NiSi2 [Fm-3m], Si vacancy; PBEsol (remark: the same calculation in r2SCAN missed its lab check on diffusion in compounds; which defect holds an off-stoichiometry is unsure); Q (formation plus migration), stoichiometric crystal at 300 °C 2.02 eV